## bare RuAl(110), Sn atom (bonded to 3 Cl, and to Ru of the surface) of intact adsorbed SnCl4, coverage 1.00 per nm²
r2SCAN+rVV10 results
remark: partly dissociated, with a bond stretched by over 18%; at best metastable, as a reacted form is lower
shortest Sn–Cl bond: 2.32 angstrom
maximum Sn–Cl bond length: 2.78 angstrom
d(Sn–Ru_surf): 2.54 angstrom
vertical offset Δz from the highest non-H atom of the pre-adsorption surface: 2.4 angstrom